{"formula": "GaHg₂AgTe₄", "sg": "I4̄2m", "case": "(001) facet", "xc": "r2SCAN+rVV10", "surface energy per unit area [J m-2]": 0.25}